First-principles data

When Nb4STe5 (#8) is calculated with MACE-MPA-0 (machine-learned potential) (remark: doubtful: the cell and its end members may not have kept one structure), the alloy formation enthalpy from the C2/m parent compounds Nb2Te3 and Nb2S3 is 19.3 meV atom⁻¹.